Within PBEsol (partly with r2SCAN force constants) + T-matrix and Boltzmann transport, a B atom occupying a N lattice site (B_N) in wurtzite gallium mononitride (charge -1, 1 unpaired electron, no free-carrier scattering, averaged over directions) (remark: the same calculation in r2SCAN missed its lab check on dopants that give free carriers; the defect's scattering is probably a little low; leaves out scattering by the defect's spin or reorientation; the change in the bonds probably reaches beyond the atoms calculated; from a small supercell, whose images affect the defect strongly) is found to have a lattice thermal conductivity at 300 K for a defect concentration of 1 × 10¹⁷ cm⁻³ of 224 W m⁻¹ K⁻¹, a 300 K lattice thermal conductivity at a defect density of 1E18 cm-3 of 220 W m⁻¹ K⁻¹, a lattice thermal conductivity (LTC) with 1 × 10^19 defects/cm^3 at T = 300 K of 190 W m⁻¹ K⁻¹, a lattice thermal conductivity at 300 K for a defect concentration of 1 × 10²⁰ cm⁻³ of 97.4 W m⁻¹ K⁻¹ and a lattice thermal conductivity at 300 K for a defect concentration of 1 × 10²¹ cm⁻³ of 28.9 W m⁻¹ K⁻¹. Within PBEsol (partly with r2SCAN force constants) + T-matrix and Boltzmann transport, Mn on In's site in bixbyite In2O3 (Ia-3) (C2-symmetric In site, charge +1, 3 unpaired electrons, no free-carrier scattering) (remark: the same calculation in r2SCAN missed its lab check on dopants that give free carriers; the defect's scattering is probably a little low; leaves out scattering by the defect's spin or reorientation) is found to have a lattice thermal conductivity at 300 K for a defect concentration of 1 × 10¹⁷ cm⁻³ of 12.8 W m⁻¹ K⁻¹, a 300 K lattice thermal conductivity at a defect density of 1E18 cm-3 of 12.8 W m⁻¹ K⁻¹, a lattice thermal conductivity (LTC) with 1 × 10^19 defects/cm^3 at T = 300 K of 12.7 W m⁻¹ K⁻¹, a lattice thermal conductivity at 300 K for a defect concentration of 1 × 10²⁰ cm⁻³ of 11.8 W m⁻¹ K⁻¹ and a lattice thermal conductivity at 300 K for a defect concentration of 1 × 10²¹ cm⁻³ of 8.52 W m⁻¹ K⁻¹. Within HSE06 (partly with r2SCAN force constants) + T-matrix and Boltzmann transport, Cd on Si's site in 4H-SiC (P63mc) (4H polytype, hexagonal (h) Si site, charge +1, 3 unpaired electrons, no free-carrier scattering, 1e20 defects/cm³, averaged over directions) (remark: the same calculation in r2SCAN missed its lab check on dopants that give free carriers; leaves out scattering by the defect's spin or reorientation; from a small supercell, whose images affect the defect strongly) is found to have a lattice thermal conductivity at 300 K with defect scattering from the mass difference only of 182 W m⁻¹ K⁻¹. Within HSE06 (partly with r2SCAN force constants) + T-matrix and Boltzmann transport, As on Al's site in wurtzite AlN (P63mc) (charge -1, 1 unpaired electron, no free-carrier scattering, averaged over directions) (remark: the same calculation in r2SCAN missed its lab check on dopants that give free carriers; the defect's scattering is probably a little low; leaves out scattering by the defect's spin or reorientation; from a small supercell, whose images affect the defect strongly) is found to have a lattice thermal conductivity at 300 K for a defect concentration of 1 × 10¹⁷ cm⁻³ of 338 W m⁻¹ K⁻¹, a 300 K lattice thermal conductivity at a defect density of 1E18 cm-3 of 321 W m⁻¹ K⁻¹, a lattice thermal conductivity (LTC) with 1 × 10^19 defects/cm^3 at T = 300 K of 239 W m⁻¹ K⁻¹ and a lattice thermal conductivity at 300 K for a defect concentration of 1 × 10²⁰ cm⁻³ of 104 W m⁻¹ K⁻¹. A Rh atom occupying a Si lattice site (Rh_Si) in zinc-blende GeSi (F-43m) (ordered model, neutral, 1 unpaired electron) was studied in PBEsol (partly with r2SCAN force constants) + T-matrix and Boltzmann transport (remark: the same calculation in r2SCAN missed its lab check; leaves out scattering by the defect's spin or reorientation; rough, as its electronic state depends on the k-points; the real, disordered material conducts heat much less well), where its lattice thermal conductivity at 300 K for a defect concentration of 1 × 10¹⁷ cm⁻³ equals 107 W m⁻¹ K⁻¹, its 300 K lattice thermal conductivity at a defect density of 1E18 cm-3 equals 94.5 W m⁻¹ K⁻¹, its lattice thermal conductivity (LTC) with 1 × 10^19 defects/cm^3 at T = 300 K equals 62.6 W m⁻¹ K⁻¹ and its lattice thermal conductivity at 300 K for a defect concentration of 1 × 10²⁰ cm⁻³ equals 27.5 W m⁻¹ K⁻¹. Within PBEsol (partly with r2SCAN force constants) + T-matrix and Boltzmann transport, C on O's site in rutile GeO2 (P42/mnm) (charge -1, 1 unpaired electron, no free-carrier scattering, averaged over directions) (remark: the same calculation in r2SCAN missed its lab check on dopants that give free carriers; the defect's scattering is probably a little low; leaves out scattering by the defect's spin or reorientation) is found to have a lattice thermal conductivity at 300 K for a defect concentration of 1 × 10¹⁷ cm⁻³ of 44.9 W m⁻¹ K⁻¹, a 300 K lattice thermal conductivity at a defect density of 1E18 cm-3 of 44.9 W m⁻¹ K⁻¹, a lattice thermal conductivity (LTC) with 1 × 10^19 defects/cm^3 at T = 300 K of 44.5 W m⁻¹ K⁻¹, a lattice thermal conductivity at 300 K for a defect concentration of 1 × 10²⁰ cm⁻³ of 41.0 W m⁻¹ K⁻¹ and a lattice thermal conductivity at 300 K for a defect concentration of 1 × 10²¹ cm⁻³ of 27.6 W m⁻¹ K⁻¹. B at an interstitial site (B_i) in diamond-cubic germanium (Fd-3m) (charge -1, no free-carrier scattering) was studied in r2SCAN + T-matrix and Boltzmann transport (remark: this method missed its lab check on dopants that give free carriers; rough, as its electronic state depends on the k-points), where its lattice thermal conductivity at 300 K for a defect concentration of 1 × 10¹⁷ cm⁻³ equals 60.2 W m⁻¹ K⁻¹, its 300 K lattice thermal conductivity at a defect density of 1E18 cm-3 equals 59.0 W m⁻¹ K⁻¹, its lattice thermal conductivity (LTC) with 1 × 10^19 defects/cm^3 at T = 300 K equals 50.5 W m⁻¹ K⁻¹, its lattice thermal conductivity at 300 K for a defect concentration of 1 × 10²⁰ cm⁻³ equals 28.3 W m⁻¹ K⁻¹ and its lattice thermal conductivity at 300 K for a defect concentration of 1 × 10²¹ cm⁻³ equals 9.73 W m⁻¹ K⁻¹. Within PBEsol (partly with r2SCAN force constants) + T-matrix and Boltzmann transport, a Ta atom occupying an In lattice site (Ta_In) in IGZO (R3m) (ordered model, charge +2, no free-carrier scattering, 1e20 defects/cm³) (remark: the same calculation in r2SCAN missed its lab check on dopants that give free carriers; the defect's scattering is probably a little low; the real, disordered material conducts heat much less well) is found to have a phonon thermal conductivity parallel to the c-axis at T = 300 K of 14.4 W m⁻¹ K⁻¹.